compound	symmetry	system	theory	computed bandgap [eV]	expt.
Ni4AlAs3	P-3m1	P-3m1-type order, 12% pairs of dissimilar atoms	PBEsol	0.0	-
InAlN2	P3m1	on the lattice of ScAlN2	optB88-vdW	1.0	Al0.5In0.5N (alloy, wurtzite, P63mc): optical gap = 2.56 eV (film, sputtered on sapphire, degenerate n-type 10^20-10^21 cm-3, Burstein-Moss shifted)
MgZnO2	Pmn2_1	-2.4% strain applied along the [001] axis	PBEsol	1.8	Mg0.5Zn0.5O (alloy): band gap = 4.5 eV (film)
ScSnSe2I	I-4m2	+1% uniaxial strain along [001]	revPBE	0.8	-